First-principles data

sodium sulfhydrate (space group P4/nmm, No. 129) by a learned potential, harmonic, on a structure that the potential relaxed and DFT didn't -> frequency of the softest zone-centre optic mode with a machine-learning interatomic potential (negative when imaginary) 70 cm-1, highest zone-centre mode wavenumber from an ML force field neglecting LO/TO splitting 2701 cm-1, lowest vibrational wavenumber among modes that double the unit cell (machine-learned force field, negative when imaginary) 27 cm-1, largest imaginary phonon frequency from a machine-learning potential (given as negative, 0 if none) -24 cm-1, upper limit of the phonon spectrum predicted by an ML potential 2714 cm-1
Nb₂TcOs (space group Fm3̄m, No. 225) by DFT (PBEsol) -> resistivity of a square wire of width 8 nm at 300 K 40.0 μΩ·cm
Nb₄W (space group Fmmm, No. 69) by r2SCAN meta-GGA -> formation energy per atom -0.01 eV per atom
BaAgBi (space group P6₃/mmc, No. 194) by r²SCAN+rVV10 -> formation energy per atom -0.79 eV per atom
Sc(CN₂)F (space group Pmmm, No. 47) by r²SCAN, of the electrons alone, at long wavelengths -> n 1.901, birefringence Δn 0.743
BeHfF₆ (space group Cmcm, No. 63) by r2SCAN meta-GGA -> average volume per atom 13.8 Å³ per atom
ordered W₀.₅Mo₀.₅S₂ (space group P6̄m2, No. 187), carriers: electrons by HSE06 hybrid DFT -> smallest HSE06 direct gap between the first and second conduction bands near the band edge 0.38 eV, minimum vertical separation between the two lowest conduction bands near the CBM (HSE06, up to 5 eV) 0.38 eV
As₂Xe (space group P6₃/mmc, No. 194) by r²SCAN+D4 -> magnetic moment 0.00 Bohr magnetons per atom